First-principles data

Compound & Symmetry & System & Method & Remark & Result \\
\hline
bond-breaking step SiH4* → SiH3* + H* on fluorine-precovered ruthenium (0001), 11.8 F nm⁻² & - & in-plane cell area 1.02 nm² & harmonic transition-state theory on optB88-vdW//rev-vdW-DF2 & the same calculation in rev-vdW-DF2 missed its lab check on clean surfaces' barriers; the barrier may be too high, as the path starts above the reactants' lowest state; the layer rearranges into a higher form than its reference, and a lower one may exist; a lower path, on which other bonds change too, may exist; the barrier may be too low, as DFT didn't follow the whole path; any barrier to entering the layer is left out & log10 of the unblocked reaction probability per gas-surface encounter at 300 °C (no blocking by the layer) -3.6 \\
hydroxylated α-Al2O3(0001), with 15.3 bridging OH per nm² & - & Si atom (in a molecule with no bond to the surface; bonded to 2 N and 2 C) of intact adsorbed SiMe2(NMe2)2, coverage 0.73 per nm² & r2SCAN+rVV10 & - & smallest bond length d(Si–N) 1.74 Å; Si-N bond length (max) 1.75 Å; smallest bond length d(Si–C) 1.86 Å; Si-C bond length (max) 1.88 Å; Δz above the uppermost heavy atom of the adsorbate-free surface 3.6 Å \\
reaction Ir(EtCp)(cod)* → Ir(cyclo[C(CHCH3)CHCHCHCH])(cod)* + H* on Ir(211) precovered with 7.7 O per nm² & - & 1.82 nm² cell, cod: 1,5-cyclooctadiene & harmonic transition-state theory on optB88-vdW//rev-vdW-DF2 & the same calculation in rev-vdW-DF2 missed its lab check on clean surfaces' barriers; any barrier to entering the layer is left out; may be too fast, as any rise to the separated fragments isn't counted & log10 of the unblocked reaction probability per gas-surface encounter at 300 °C (no blocking by the layer) 0.0 \\
initially bare hexagonal La2O3(0001) surface with 2 Br in place of each of 5.8 O per nm² & - & removal of one surface atom as LaBr3(g), surface area of 1.20 nm² per cell & HSE06//r2SCAN+rVV10 & not checked against measurements; a rebuilt layer, which a real surface needn't reach; an upper bound & removal energy of the most easily removed site found, with surface species providing any ligands 4.57 eV \\
the reactant complex of the gas-phase protolysis Sn(CH3O)2(CH3)2 + CH3OH → Sn(CH3O)3(CH3) + CH4 & - & singlet & PW6B95-D3(BJ)//ωB97X-D3(BJ) & not checked against measurements & enthalpy relative to the separated reactants at 298 K -35.5 kJ/mol \\
reaction MoCp(CO)2(NO)* → MoCp(CO)(NO)* + CO* on Mo(110) precovered with 4.6 NH per nm² & - & in-plane cell area 1.75 nm² & rev-vdW-DF2 & - & breaking Mo-C bond distance at the TS 2.68 Å; magnitude of the imaginary frequency at the transition state in the rigid-slab approximation 136 1/cm; net Bader charge of the adsorbate at the transition state -2.94 e; zero-point energy correction to the forward activation energy -0.03 eV \\
hydroxylated monoclinic HfO2(-111), with 2.3 terminal OH and 2.3 bridging OH per nm² & - & band of the C-H stretch of CH2 bonded to C and Ga (mixed with the C-H stretch of CH3 bonded to C; the higher in wavenumber of 2 such; one mode per cell) at the reacting site after the step O-H* + GaEt3 → O-GaEt2* + C2H6, 1.3 nm² cell & r2SCAN+rVV10 & the product may have lower forms & ⟨d⟩ of the stretching bonds 1.097 Å; Cartesian interatomic force constant along the bond 29.3 eV/Å²; contribution of the assigned motion to the band 56 % \\
amorphous Ga2O3 (a-Ga2O3) & - & Ga atom (neighbours O at 1.82, 1.83 and 1.94 Å; H at 1.55 Å; nearest metal Ga at 2.84 Å; 1.55 Å from the defect) at an O vacancy holding two H (charge 0; as two H on metals; the missing O was bonded to 3 Ga; nearest metals Ga at 1.7 Å, Ga at 2.1 Å, Ga at 2.9 Å, Ga at 3.2 Å and Ga at 3.5 Å) & r2SCAN ΔSCF & not checked against measurements; a learned potential made the glass & Ga 2p binding energy relative to the average for gallium in the defect-free film -0.80 eV \\
an adlayer of CO on Si/Ti-terminated Ti5Si3(0001) & - & 1.44 nm² cell & optB88-vdW//rev-vdW-DF2 & not checked against measurements & integral adsorption energy per adsorbate at 2.8 nm⁻² (negative if bound) -2.14 eV; integral adsorption energy per adsorbate at 4.2 nm⁻² (negative if bound) -1.80 eV \\
ZrHfO4 & Pc, no. 7 & Al–Al defect pair (Al_Zr–Al_Zr), polar orthorhombic phase, Hf and Zr in alternate (001) planes, charge -1, spin 1/2, about C1 symmetry, nucleus: Al with 6 O at 1.87 to 2.04 Å, part of the defect, 1.87 Å from the atom with the most spin & r2SCAN on HSE06 geometries & this charge is never the stable one & quadrupole coupling constant C_Q(²⁷Al) -5.41 MHz; Voronoi spin population of the atom -0.009 electrons \\
WZ Al0.67Sc0.33N(0001) between (0001)-oriented ruthenium plates with no voltage across them & - & 8 cation planes thick, ordered alloy with zigzag chains of the rarer cation, hcp Ru strained to fit the film, abrupt single-domain model, with 1/3 N added for each outermost cation at its top interface, polarized away from the top interface & LDA on r2SCAN+rVV10 geometries & not checked against measurements; includes any change in the interface's reconstruction & ΔE(stoichiometric → N-rich interface), with N taken from N2 at 0 K, uncorrected 0.37 eV per N added \\
4H-SiC & P63mc, no. 186 & Ag interstitial, 4H polytype, charge 0, spin 1/2, about Cs symmetry, nucleus: Si with 3 C at 1.79 to 1.96 Å, 1 Ag at 2.15 Å and 3 Si at 2.44 to 2.55 Å, with the most spin & HSE & this charge is never the stable one; the isotropic part lacks core polarization & weakest principal silicon-29 hyperfine coupling -351 MHz; ²⁹Si hyperfine parameter A_2 (principal values ordered by magnitude) -351 MHz; silicon-29 hyperfine interaction along the principal axis of strongest coupling -489 MHz \\
WSi2 & I4/mmm & Rh migration by the vacancy mechanism, on W's site, paired with a vacancy of W & r²SCAN & - & magnetic moment of Rh at the transition state 0 μ_B; relaxation volume at the saddle point 8.5 Å^3; d_min(Rh-Si) at the TS 2.46 Å; d_min(Rh-W) at the TS 3.00 Å \\
gas-phase dissociation CrO2(NEtMe)2 → CrO(NEtMe)2 + O & - & - & ωB97M-V//ωB97X-D3(BJ) & not checked against measurements; the double hybrid and the other functionals disagree & BDE(0 K) 4.54 eV \\
Fe & Im-3m & B trapped at a vacancy, ferromagnetic, B next to 14 Fe & RPBE & - & smallest ħω of the three localized B modes in a rigid host lattice 22 meV; energy quantum of the second-highest of the three localised boron vibrations with the host held fixed 22 meV; energy of the highest of the three local vibrational modes of B in a frozen host lattice 22 meV \\
hydroxyl-terminated wurtzite ZnO(0001) with bridging OH at a surface density of 5.6 nm⁻² & - & surface Zn atom (bonded to 4 O; 1.3 Å below the adsorbate-free surface's top heavy atom) beside intact adsorbed SiMe3(NMe2), coverage 0.92 × 10¹⁴ cm⁻² & PBEsol ΔSCF on r2SCAN+rVV10 geometries & its lab check passed, but had no case like this; the slab has an unscreened polarization field; the slab's own field lowers the top's lines by roughly 0.2 eV against the substrate's; its calibration, in a metal, may not carry over; a bond of the surface opens & Zn 2p3/2 core ionization energy (relative to the vacuum level of the surface with no adsorbate, calibrated using one experimental peak) 1024.30 eV \\